First-principles data

crystal; symmetry; case; method; calculated electronic band gap [eV]
tetragonal Rh-Cu-Al compound Rh₃CuAl₄; P4/mmm; -; SCAN; 0.00
TiAl3-type VPd₃; -; biaxially strained by +1% in the (001) plane; AM05+SOC; 0.00
triclinic Hf₃STe₃Se₂; P1; -; HSEsol; 0.46
orthorhombic ordered Ga₀.₇₅Al₀.₂₅Sb; Amm2; -; DFT-HSE06; 0.90
monoclinic BaIn₂TeSe₃; C2; biaxially strained by -2% in the (100) plane; DFT-r2SCAN; 1.99
hexagonal strontium gold arsenide (SrAuAs); P6₃/mmc; -; TM; 0.00
rhombohedral ordered InAs₀.₇₅Sb₀.₂₅; R3m; biaxially strained by -0.5% in the (0001) plane; N12; 0.00
monoclinic BaSbAuTe₃; P2₁/m; -; DFT-PBEsol; 0.28
Ba2PdSe; R-3m; -; DFT-HSE06; 1.18
ScAgSSe; Cm; -3% biaxial strain in the (010) plane, other dimensions held; revTPSS; 0.57
trigonal ordered Si₀.₄₃₇₅Ge₀.₅₆₂₅; P3m1; under uniaxial strain of +1.6% in the [0001] direction; DFT-HSE06; 0.69
monoclinic Sr₄Mg₂SbAs₃; Cm; -; DFT-HSE06; 1.53